Calculated properties

VSi₄C₅ (P3m1)
functional: HSE
magnetic moment: 0.1 μB/atom

Ga₂PAs (P3m1)
functional: r²SCAN
average volume per atom: 21 A^3/atom

Ga₃ZnSr₃Si₂ (P6̄2m)
functional: revTPSS
formation energy from the elements: -0.4 eV atom⁻¹

MgCd2O3 (P-3m1)
functional: HSE
calculated minimum direct band gap: 2.063 eV